| Compound | Space group | System | Method | Result |
|---|---|---|---|---|
| monoclinic MgIn2GeN4 | Pc | - | DFT (r2SCAN) | net magnetization 0.0 μB/atom |
| trigonal K2NaCl3 | P-3m1 | - | r²SCAN+rVV10 | B0 23 GPa |
| monoclinic ordered V3W1.5Mo0.5 | P2_1/m | no spin | DFT (r2SCAN) | theoretical density 11.16 g/cm³; atomization energy per atom 5.83 eV per atom; electronic density of states at the Fermi level N(EF) 1.097 per eV per atom |
| tetragonal CuHg2GaS4 | I-42m | - | hybrid DFT (HSE06) | theoretical Eg 1.0 eV |